Calculated properties

## CaCoSnO4 (space group Imma)
r²SCAN+U results
Bader partial charge averaged over Ca sites: 1.58 e
Bader partial charge averaged over Co sites: 1.38 e
Bader partial charge averaged over Sn sites: 2.51 e
Bader partial charge averaged over O sites: -1.37 e

## MgGa$_2$Te$_4$ (space group R$\bar{3}$m)
r²SCAN+rVV10 results
valence-band separation E$_{v1}$ − E$_{v2}$: 0.00 eV

## LiBS$_3$ (space group Pnma)
r²SCAN results
n(B 2p) per atom summed over filled states: 2.3
n(S 3p) per atom summed over filled states: 4.4
sulfur 3p band centre (filled states only, valence band top at zero): -3.53 eV

## CoMnP4O12 (space group C2/c)
r²SCAN+U results
elastic stiffness C46: -6.8 GPa

## MgGaF5 (space group P212121)
r²SCAN results
calculated VBM–CBM gap: 6.61 eV

## Sm$_3$Cu$_4$Ge$_4$ (space group Immm)
r²SCAN results
Bader partial charge averaged over Sm sites: 1.51 e
Bader partial charge averaged over Cu sites: -0.22 e
Bader partial charge averaged over Ge sites: -0.92 e

## potassium jarosite (KFe$_3$(SO$_4$)$_2$(OH)$_6$)
r²SCAN+U shifted to the HSE06 gap results
n$_o$(589 nm): 1.82
RI at 589 nm (along c): 1.75
experiment: refractive index 1.82 (jarosite, single crystal, at 589 nm, in the basal plane, 298 K), refractive index 1.72 (jarosite, at 589 nm, along c)

## KPaTiO$_5$ (space group C2/c)
r²SCAN results
cell volume per atom: 16.8 Å³/atom

## RbSr(CO$_3$)F (space group P$\bar{6}$m2)
r²SCAN results
Bader partial charge averaged over Rb sites: 0.89 e
Bader partial charge averaged over Sr sites: 1.68 e
Bader partial charge averaged over C sites: 2.33 e
Bader partial charge averaged over O sites: -1.34 e
Bader partial charge averaged over F sites: -0.86 e

## HfZrCu$_2$Ge$_4$ (space group P4mm)
r²SCAN results
Zr quadrupolar coupling magnitude: 0.793 MHz
max. NQR freq. (Zr): 0.238 MHz
electric field gradient V$_{zz}$ at Cu: 1.08 ×10²¹ V/m²
η of the EFG at Cu: 0.06
Cu quadrupolar coupling magnitude: 5.72 MHz
max. NQR freq. (Cu): 2.86 MHz

## CaVMoO$_6$ (space group Cc)
r²SCAN+U results
DOS effective mass m$_d$* of the conduction band: 9.0 m_e
CB effective density of states at 300 K: 6.8e+20 cm⁻³
ΔE to next CB (same spin): 0.00 eV
energy distance to the bottom of the conduction band of opposite spin: 0.22 eV
effective hole mass: 28 m_e
valence-band density-of-states effective mass: 13 m_e

## Ba$_3$SnTa$_2$O$_9$ (space group P$\bar{3}$m1)
r²SCAN results
hole effective mass in the ab plane: 0.61 m_e
m$_h$* along c: 0.57 m_e

## LaScAu$_2$ (space group P4/mmm)
r²SCAN results
ε$_2$^inter(3 eV): 8.3
ε$_2$^inter(5 eV): 7.5

## Rb$_2$TiSe$_2$S (space group P$\bar{1}$)
r²SCAN+rVV10 results
elastic stiffness C11: 35.0 GPa
elastic stiffness C12: 7.6 GPa
elastic stiffness C13: 7.4 GPa
elastic stiffness C22: 33.4 GPa
elastic stiffness C23: 14.6 GPa
elastic stiffness C33: 38.5 GPa

## MgAl2Si6O16 (space group P1)
r²SCAN shifted to the HSE06 gap results
refractive index at 589 nm in a direction 34° from the a axis: 1.50
refractive index (589 nm, 23° from c): 1.51
index of refraction at 37° to the b-axis for a wavelength of 589 nm: 1.51

## BaCa$_2$LaRh (space group P4/mmm)
r²SCAN results
ε$_2$^inter(0.5 eV): 39
ε$_2$^inter(0.75 eV): 31
ε$_2$^inter(1 eV): 27
ε$_2$^inter(1.25 eV): 17
ε$_2$^inter(1.5 eV): 17
ε$_2$^inter(2 eV): 13

## Ag2HgGeSe3S (space group Cm)
r²SCAN+rVV10 results
Bader partial charge averaged over Ag sites: 0.36 e
Bader partial charge averaged over Hg sites: 0.47 e
Bader partial charge averaged over Ge sites: 1.12 e
Bader partial charge averaged over Se sites: -0.52 e
Bader partial charge averaged over S sites: -0.74 e

## SrMnNiP$_2$ (space group I$\bar{4}$m2)
r²SCAN results
DOS(E$_F$): 0.35 per eV per atom

## La$_5$Ag$_2$Sb (space group I4/mcm)
r²SCAN results
net magnetization: 0.18 μB/atom

## Mn$_2$O$_3$F (space group C2)
r²SCAN+U results
Bader partial charge averaged over Mn sites: 1.98 e
Bader partial charge averaged over O sites: -1.07 e
Bader partial charge averaged over F sites: -0.75 e

## AuScTe$_2$ (space group Amm2)
HSE results
calculated band gap including spin-orbit coupling: 0.00 eV

## Cr$_4$Pt$_{15}$Cu (space group P4/mmm)
r²SCAN results
net magnetization: 0.00 μB/atom

## Mn$_4$SiO$_4$(TeO$_3$)Br$_2$ (space group P2$_1$/m)
r²SCAN+U+rVV10 results
conduction-band effective mass: 12.00 m_e

## YScIr2 (space group P4/mmm)
r²SCAN results
DOS(E$_F$): 0.29 per eV per atom